Crystal  Symmetry  Case  Method  Remark  Result
KNaRu2O6  C2/c  Li substituting for Na, 25% Li  PBEsol  not the ground state  total magnetic moment per cell 8 μB; largest local spin magnetic moment μ_spin 0.452 μB
ordered Mg0.25Cd0.25Zn0.5Te  R3m  neutral Mg vacancy (V_Mg), 32-atom cell  r²SCAN  doubtful: the moment doesn't fit the electron count, so bands are partly filled on this k-mesh  total magnetic moment per cell 1.482 μB; largest local spin magnetic moment μ_spin 0.175 μB
RhSbSe4  -  substitutional As impurity at the Se site (As_Se) (next to 1 Rh and 2 Sb) in a sheet, 1 in 24  PBEsol  doubtful  total magnetic moment per cell 0.499 μB; largest local spin magnetic moment μ_spin 0.054 μB
CoPdNi  P3m1  substitutional Au impurity at the Pd site (Au_Pd) (site 1 of 4), 25% Au  PBEsol  doubtful  total magnetic moment per cell 10.49 μB
AlVO4  F-43m  Cd substituting for Al, 1 in 8  BEEF-vdW  -  total magnetic moment per cell 1.001 μB; largest local spin magnetic moment μ_spin 0.080 μB
NaSr2RuO6  P2_1/c  neutral O vacancy (V_O) (site 2 of 3), 40-atom cell  r²SCAN  -  total magnetic moment per cell 6 μB; largest local spin magnetic moment μ_spin 0.953 μB
tetragonal strontium hafnate  I4/mcm  substitutional Na impurity at the Hf site (Na_Hf), 25% Na  r²SCAN  -  total magnetic moment per cell 3.003 μB; largest local spin magnetic moment μ_spin 0.470 μB
wurtzite gallium arsenide  P6_3mc  substitutional W impurity at the Ga site (W_Ga), 1 in 24  LDA  doubtful: the moment doesn't fit the electron count, so bands are partly filled on this k-mesh  total magnetic moment per cell 1.249 μB; largest local spin magnetic moment μ_spin 0.711 μB
K2ScTlI6  R3  substitutional Ba impurity at the K site (Ba_K) (site 1 of 2), 1 in 8  PBEsol  -  total magnetic moment per cell 1 μB; largest local spin magnetic moment μ_spin 0.208 μB
ordered K0.5Na0.5CuTe  P-3m1  substitutional Sb impurity at the Te site (Sb_Te), 1 in 8  PBEsol  doubtful  total magnetic moment per cell 0.238 μB; largest local spin magnetic moment μ_spin 0.027 μB
MgY2O4  Imma  Sr substituting for Y (6-fold site), 1 in 8  AM05  doubtful: the moment doesn't fit the electron count, so bands are partly filled on this k-mesh  total magnetic moment per cell 0.898 μB; largest local spin magnetic moment μ_spin 0.124 μB
SrCaSb  I4/mmm  substitutional Si impurity at the Sb site (Si_Sb), 1 in 10  vdW-DF-cx  -  total magnetic moment per cell 1 μB; largest local spin magnetic moment μ_spin 0.025 μB
BaSi4O9  P-6c2  Rh substituting for Si (4-fold site), 1 in 8  MS1  -  total magnetic moment per cell 0.999 μB; largest local spin magnetic moment μ_spin 0.536 μB
K2NaTlI4  P2/m  neutral I vacancy (V_I) (next to 3 K, 2 Na and 1 Tl), 32-atom cell  r²SCAN+D3(BJ)-ATM  -  total magnetic moment per cell 1 μB; largest local spin magnetic moment μ_spin 0.247 μB
NbCo4Ag  F-43m  neutral antisite Nb on the Co sublattice (Nb_Co), 24-atom cell  HSE06  -  total magnetic moment per cell 20.04 μB; largest local spin magnetic moment μ_spin 1.983 μB
α-PbO2-type germanium dioxide  Pbcn  substitutional Co impurity at the Ge site (Co_Ge), 1 in 8  LAK  -  total magnetic moment per cell 5 μB; largest local spin magnetic moment μ_spin 3.261 μB
Fe7GaN2  Fm-3m  neutral Fe vacancy (V_Fe) (12-fold site), 40-atom cell  r²SCAN+rVV10  doubtful  total magnetic moment per cell 66.98 μB
ordered GeSb2S1.5Te2.5  Cm  substitutional Cu impurity at the Ge site (Cu_Ge) (site 2 of 2), 1 in 6  r²SCAN  doubtful  total magnetic moment per cell 0.322 μB; largest local spin magnetic moment μ_spin 0.024 μB
Ca4O3F2  C2/m  substitutional Cl impurity at the O site (Cl_O) (6-fold site), 1 in 9  r²SCAN+D3(BJ)-ATM  -  total magnetic moment per cell 1 μB; largest local spin magnetic moment μ_spin 0.045 μB
Al2Ti2GeO9  C2/m  substitutional N impurity at the O site (N_O) (site 1 of 7), 1 in 18  r²SCAN  -  total magnetic moment per cell 1 μB; largest local spin magnetic moment μ_spin 0.617 μB
B20 RuGe  -  substitutional Mn impurity at the Ru site (Mn_Ru), 1 in 16  r²SCAN+rVV10  -  total magnetic moment per cell 5 μB; largest local spin magnetic moment μ_spin 3.761 μB
Cs3ReO4  Imm2  substitutional Cr impurity at the Re site (Cr_Re), 1 in 4  r²SCAN+rVV10  -  total magnetic moment per cell 1 μB; largest local spin magnetic moment μ_spin 0.797 μB
cubic SrTiO3  Pm-3m  Zr substituting for Sr, 25% Zr  PBEsol  doubtful: the cells may differ in a second way, such as a distortion that only some of them made, so their differences needn't come from the stated change  total magnetic moment per cell 1.908 μB; largest local spin magnetic moment μ_spin 0.324 μB
BaCo2P2O8  R-3  neutral Co vacancy (V_Co), 52-atom cell  r²SCAN  -  total magnetic moment per cell 23 μB; largest local spin magnetic moment μ_spin 2.817 μB